Calculated properties

We ran r²SCAN+rVV10 on LaC₉ (P3̄m1) and found that its magnetic moment is 0.00 μB/atom. We ran r²SCAN+U on Co3PdF12 (P-1) and found that its volume is 12.0 Å³/atom.